Calculated properties

cubic Ti6Pt7Al16 [#225]
functional: TM
DOS within ~0.4 eV of E_F: 0.336 states/eV per atom

Sc2CoSnO6 [R3], N substituting for O (site 1 of 2), 1 in 24
functional: DFT (r2SCAN)
unit-cell parameter a: 5.301 angstrom
lattice constant c: 14.23 angstrom
⟨d⟩ from the doped site to its 4 NNs: 2.085 angstrom
change in average atomic volume: -0.029 %

Th3P4-type Np3As4 [#220]
functional: OFR2
DOS within ~0.4 eV of E_F: 1.343 states/eV per atom
spin polarization near E_F: 84.97 %
largest single-site spin moment (m_max): 3.114 Bohr magnetons
measured: ordered moment 1.7 μB (for Np, 0 K, Mössbauer spectroscopy)

monoclinic SrPO3F [#14], (001) surface, d_slab = 10.3 Å
functional: DFT-PBEsol
ionisation energy: 6.88 eV

trigonal ordered Hf0.4Zr0.2Ti0.4S2 [#156], point defect Cl_S (site 8 of 10), sublattice concentration 1/30
functional: MACE-MPA-0 (machine-learned potential)
remark: doubtful: it includes the strain energy of another functional's geometry
ΔE_sub: -0.50 eV

hexagonal Hf3Pd3Bi2Sb [#174]
functional: DFT-PBEsol
calculated energy band gap: 0.00 eV

orthorhombic Ca2CdBi2 [#36], (100) surface, d_slab = 7.1 Å
functional: vdW-DF2
remark: doubtful: it includes the strain energy of another functional's geometry
surface energy: 0.59 J/m2

trigonal Al3NP2 [#156], neutral point defect Vac_P (site 1 of 4), 48-atom supercell, elemental reference states
functional: DFT (r2SCAN)
E_f: 3.21 eV

tetragonal Ru2CoAl2 [#139]
functional: PET-OMat-S (machine-learned potential)
V/N: 13.5 A^3/atom

orthorhombic La2Rh5B4 [#69], point defect Pt_Rh (site 1 of 3), sublattice concentration 1/15
functional: r2SCAN+rVV10
DOS within ~0.4 eV of E_F: 0.357 states/eV per atom

trigonal Zr3S2Se4 [#156], point defect Br_Se (site 4 of 4), sublattice concentration 1/16
functional: DFT (LDA)
remark: doubtful
net spin magnetic moment per cell: 0.000 Bohr magnetons
largest single-site spin moment (m_max): 0.000 Bohr magnetons

orthorhombic Cd2HgTe3 [#44], (010) surface, d_slab = 20.7 Å
functional: r2SCAN+D3(BJ)-ATM
ionisation energy: 5.24 eV

tetragonal La4Pt4MgIn [#83]
functional: SCAN
optical reflectivity at a wavelength of 589 nm: 47.53 %
refractive index at 589 nm: 2.324
extinction coefficient at 589 nm: 2.582
refractive index at 193 nm: 1.322
extinction coefficient at 193 nm: 2.139

rhombohedral Al7P2AsSb4 [#160], point defect Pb_Al (site 3 of 7), sublattice concentration 1/28
functional: DFT (r2SCAN)
remark: doubtful: the moment doesn't fit the electron count, so bands are partly filled on this k-mesh
calculated energy gap between occupied and unoccupied states: 0.000 eV

orthorhombic CaMn2NAs [#63], neutral point defect Vac_Ca, 30-atom simulation cell
functional: hybrid DFT (HSE06)
remark: doubtful
net spin magnetic moment per cell: 0.250 Bohr magnetons
largest single-site spin moment (m_max): 4.015 Bohr magnetons

tetragonal ordered InSb2O4Br0.5Cl0.5 [#139]
functional: hybrid DFT (HSE06)
median optical transition energy: 6.790 eV